Simulation summary

With r²SCAN+rVV10, we obtain for a loss peak (mostly the Si-H stretch of SiH bonded to three Si; the higher in wavenumber of 2 such) in the infrared difference spectrum (after less before, reacting groups only, field normal to the surface, 20 cm-1 line width) of the step SiHCl3(g) → SiHCl2* + Cl* (at two bonded surface atoms (bare Si and bare Si)) on Si(110) covered with hydrogen except at the reacting site (lateral cell size 1.3 nm²) (remark: the product may have lower forms) a vibrational frequency in the harmonic approximation of 2155 cm^-1.

Calculations on the Cu–Cs pair (neutral atoms, isolated) (lowest-lying state found, rV(r)/(Z_1Z_2) in atomic units) with scalar-relativistic r²SCAN (remark: not checked against measurements; the basis may hold a barely bound electron too tightly) yield an interatomic screening function at 0.4 Å separation of 0.0787.

With HSE06 on r²SCAN geometries, we obtain for an In atom (bonded to 6 O at 2.03 to 2.36 Å) in amorphous In-Ga oxide (In:Ga = 1:1) (defect-free, quenched sample 2) (remark: such values missed their lab check, which had only other elements; a learned potential made the glass; the sign means little, as η is near 1) a quadrupole coupling constant C_Q of ¹¹⁵In of -270 MHz.

Calculations on an O atom (bonded to 1 In and 2 Ga; 2.84 Å from the defect) at interstitial H (charge -1; as a hydroxyl; nearest metals Ga at 2.4 Å, In at 2.7 Å, In at 2.7 Å, In at 2.8 Å and In at 2.8 Å) in amorphous InGaZnO_x (In/Ga/Zn molar ratio 2/1/1) with DFT (r2SCAN) (remark: such values missed their lab check; a learned potential made the glass; metals trap two of the electrons, and in HSE06 such forms are almost never as stable as charge +1) yield a ¹⁷O C_Q of 3.45 MHz and an EFG tensor asymmetry of 0.52.

With rev-vdW-DF2, we obtain for the reaction Ti(N(CH3)2)Cp(NH)* → Ti(N(CH3)2)CpN* + H* on N/Ti-terminated TiN(100) (remark: this method missed its lab check) an energy barrier for the surface reaction from the adsorbed initial state of 1.54 eV.

With PBE0-D3(BJ), we obtain for the gas-phase reaction Ta(OH) → Ta + OH (remark: spin-orbit coupling is treated only roughly) a d_reactant(Ta-O), leaving ligand of 1.808 Å, a total bond order to the leaving ligand (Wiberg-Mayer analysis) of 1.37, a relaxed bond stiffness (inverse compliance) of the bond being cleaved of 249 N/m, a q_Bader(LG), reactant (LG = leaving group) of -0.58 e and an electronic dissociation energy to frozen fragments of 489 kJ mol⁻¹.

With optB88-vdW//rev-vdW-DF2, we obtain for the reaction SiCH3* → CH3* + Si* on Si-terminated ZrSi2(021) (axes c < a < b) (remark: not checked against measurements) an energy change of the surface reaction, each species adsorbed on its own of -0.23 eV.

With DD-RSH-CAM, we obtain for the point defect C(i) in rutile TiO2 (remark: this charge state isn't settled) a nearest-neighbour distance d_NN of C (neighbour: O), charge +4 of 1.28 Å and a nearest-neighbour distance d_NN of C (neighbour: O), charge +3 of 1.27 Å.

Calculations on an unsupported 6-cation-layer (011) slab cleaved from ferroelectric o-HfO2 (Pca21) (P_s along c, 1 × (OH⁻ on the + face, H⁺ on the − face) adsorbed per cell of area 37 Å²) with HSE06 on r²SCAN+rVV10 geometries (remark: not checked against measurements; sensitive to the arrangement of H; the k-mesh can miss a band edge) yield an IE (positive polar face) of 7.72 eV, an ionization energy (IE) at the face with negative polarization charge of 6.39 eV, an electron affinity (positive polarization face) of 2.64 eV, an electron affinity of the negative polar surface of 1.30 eV and a calculated band gap (counting any surface states) of 5.08 eV.

Calculations on the reaction Ta-N + HF → Ta-F + H-N of one molecule with one Ta-N bond in amorphous-phase Ta3N5 (a single typical 2.07 Å bond between the attacked Ta (bound to 5 N) and the leaving N (bound to 3 Ta, angles to the bond 103° and 121°)) with PBE0-D3(BJ) on r²SCAN+rVV10 geometries (remark: a learned potential made the glass) yield a calculated band gap at Γ of the host cell before the molecule is added of 3.08 eV.

Calculations on the gas-phase dipolar dissociation e⁻ + HOCH2CH2OH → CH2OH⁺ + CH2OH⁻ + e⁻ (parent molecule: ethylene glycol) with B2GP-PLYP-D3(BJ)//ωB97X-D3(BJ) (remark: not checked against measurements) yield a thermochemical onset at 0 K of 11.32 eV.

With LAK on r²SCAN geometries, we obtain for a Zn atom (bonded to 5 O; 2.68 Å from the defect) at interstitial H (charge -1; as a hydroxyl; nearest metals Zn at 2.5 Å, Zn at 2.6 Å, Zn at 2.7 Å, In at 2.8 Å and Zn at 3.0 Å) in amorphous In-Zn-O with In:Zn = 1:1 (remark: such values missed their lab check; a learned potential made the glass; it may ionize in a larger cell; metals trap two of the electrons, and in HSE06 such forms are almost never as stable as charge +1; includes a lasting rearrangement of the glass) a ⁶⁷Zn quadrupolar coupling constant C_Q of 24.5 MHz.

With r²SCAN+rVV10, we obtain for ClF3 precursor or reactant on an unpassivated monoclinic ZrO2(-111) surface (associative (non-dissociative) adsorption at 0.75 nm⁻²) (remark: not checked against measurements; at best metastable, as a reacted form is lower in r2SCAN+rVV10) an electronic adsorption energy ΔE_ads, exothermic negative of -1.86 eV.

With DFT (r2SCAN), we obtain for Bi on Si's site in α-Si3N4 (P31c) (on the 6c site with 4 N neighbours at a mean 1.74 Å) a no. of unpaired e⁻ (charge +1) of 0.0, a no. of unpaired e⁻ (charge 0) of 1, a no. of unpaired e⁻ (charge -1) of 0.0, a no. of unpaired e⁻ (charge -3) of 0.0, a no. of unpaired e⁻ (charge -4) of 1 and a no. of unpaired e⁻ (charge -5) of 0.0.

Calculations on AlCl3 adsorbed on a full inhibitor layer of aniline (bound by aniline → C6H6N* + ½ H2; 1.9 per nm²) on Ru(0001) (clean surface) (in-plane cell area 1.57 nm², pressure of the gas 10 Pa) with transition-state theory on r²SCAN+rVV10 (remark: not checked against measurements; with estimated vibrations) yield a log₁₀ of the equilibrium fractional surface coverage of the undissociated molecule at 250 °C, reactions excluded of 0.0.

With DFT (r2SCAN), we obtain for a Ga atom (bonded to 4 O; 3.31 Å from the defect) at an O vacancy (charge 0; the missing O was bonded to 2 In and 1 Ga; nearest metals In at 1.8 Å, In at 2.3 Å, Ga at 2.6 Å, Ga at 3.0 Å and Ga at 3.3 Å) in amorphous InGaZnO_x (In/Ga/Zn molar ratio 3/2/1) (remark: such values missed their lab check; a learned potential made the glass; it may ionize in a larger cell) a ⁷¹Ga quadrupole coupling C_Q (eQV_zz/h) of 24.2 MHz and an EFG tensor asymmetry of 0.64.